First-principles data

Compound & System & Method & Remark & Result \\
\hline
amorphous Ga-Zn oxide (Ga:Zn = 5:1) & H atom (neighbours Ga at 1.62 Å (which has 4 O), Ga at 1.80 Å (3 O); nearest O at 2.52 and 2.63 Å) at an O vacancy holding one H (charge 0; as H on metal; the missing O was bonded to 3 Ga and 1 Zn; nearest metals Ga at 1.6 Å, Ga at 1.9 Å, Ga at 2.0 Å, Zn at 2.6 Å and Ga at 3.5 Å) & r2SCAN & a learned potential made the glass; this form is never the stable one in HSE06 & net s spin on the atom (in its PAW sphere) 0.030 electrons \\
amorphous InGaZnO4 of low density (4.75 g/cm³) & In atom (neighbours O at 2.10, 2.20, 2.21 and 2.22 Å; nearest metal Ga at 3.07 Å; 3.54 Å from the defect) with the most spin in its sphere at interstitial H (charge 0; as a hydroxyl; nearest metals Ga at 2.4 Å, Zn at 2.6 Å, In at 2.7 Å, Ga at 3.2 Å and Zn at 3.2 Å) & r2SCAN & a learned potential made the glass; it may ionize in a larger cell & net s spin on the atom (in its PAW sphere) 0.187 electrons; net p spin on the atom (in its PAW sphere) 0.089 electrons; net d spin on the atom (in its PAW sphere) -0.003 electrons \\
amorphous ternary oxide containing gallium and zinc in a mole ratio of 1 to 5 & Zn atom (neighbours O at 1.95, 1.96 and 1.98 Å; nearest metal Zn at 2.70 Å; 2.43 Å from the defect) at an O vacancy holding one H (charge 0; as H on metal; the missing O was bonded to 4 Zn; nearest metals Zn at 1.8 Å, Zn at 1.9 Å, Zn at 2.1 Å, Zn at 2.4 Å and Zn at 3.6 Å) & LAK on r2SCAN geometries & a learned potential made the glass; this form is never the stable one in HSE06 & net s spin on the atom (in its PAW sphere) 0.027 electrons; net p spin on the atom (in its PAW sphere) 0.036 electrons; net d spin on the atom (in its PAW sphere) 0.017 electrons \\
amorphous ternary oxide containing gallium and zinc in a mole ratio of 2 to 1 & Ga atom (neighbours O at 1.81, 1.82, 1.86 and 1.88 Å; nearest metal Ga at 2.76 Å; 7.75 Å from the defect) at an O vacancy holding one H (charge 0; as H on metal; the missing O was bonded to 2 Ga and 1 Zn; nearest metals Ga at 1.8 Å, Ga at 1.8 Å, Zn at 2.2 Å, Ga at 3.0 Å and Zn at 3.1 Å) & r2SCAN & a learned potential made the glass; this form is never the stable one in HSE06 & net s spin on the atom (in its PAW sphere) 0.002 electrons; net p spin on the atom (in its PAW sphere) 0.001 electrons; net d spin on the atom (in its PAW sphere) 0.001 electrons \\